Simulation summary

| Compound | System | Theory | Remark | Zr 3d5/2 binding energy (referenced to the vacuum level of the adsorbate-free surface, calibrated to one measured line) [eV] |
|---|---|---|---|---|
| bare monoclinic ZrO2(-111) | surface Zr atom (bonded to 6 O and H; 1.4 Å below the adsorbate-free surface's top heavy atom; one of 3 alike) beside intact adsorbed Si2H6, coverage 0.75 per nm² | PBEsol ΔSCF on r2SCAN+rVV10 geometries | its lab check passed, but had no case like this; its calibration, in a metal, may not carry over; at best metastable, as a reacted form is lower; less sure, as electrons probably drifted into a level that the hole pulls down; less sure for a transition metal in a compound | 186.32 |